First-principles data

r2SCAN+rVV10 run on InSb(110) on top of HgF2(110) finished: work of separation (WoS) = 1.57 J m-2, smallest cross-interface atomic separation = 1.99 Å, dipole potential step across the interface = -0.762 eV
r2SCAN+rVV10 run on tetragonal BaTiO3(100) on top of BaWO4(001) finished: work of separation (WoS) = 1.10 J m-2, smallest cross-interface atomic separation = 2.18 Å
r2SCAN+rVV10 run on TiN(100) on top of ScTe(10-11) finished: work of separation (WoS) = 1.34 J m-2, smallest cross-interface atomic separation = 2.18 Å, contact potential difference Φ(TiN) − Φ(ScTe) = -0.856 eV
r2SCAN+rVV10 run on Fm-3m Cu(110) on Pbcn CaNb2O6(010), fit 2 (remark: this method failed a lab check: work of separation) finished: work of separation (WoS) = 1.06 J m-2
r2SCAN+rVV10 run on Al(110) on top of La2O2Se(0001), lattice match 4 (remark: this method failed a lab check: work of separation) finished: work of separation (WoS) = 1.01 J m-2
r2SCAN+rVV10 run on GaAs(110) on top of K2SiF6(110) finished: work of separation (WoS) = 0.253 J m-2, smallest cross-interface atomic separation = 2.33 Å, dipole potential step across the interface = 0.747 eV
r2SCAN+rVV10 run on SrBi2O4(100) on top of Ba2BiSbO6(10-14) finished: work of separation (WoS) = 0.479 J m-2, smallest cross-interface atomic separation = 2.85 Å, dipole potential step across the interface = -0.597 eV
r2SCAN+rVV10 run on SnF4(001) on top of BaZnOS(010) finished: work of separation (WoS) = 0.558 J m-2, smallest cross-interface atomic separation = 2.83 Å, dipole potential step across the interface = 1.29 eV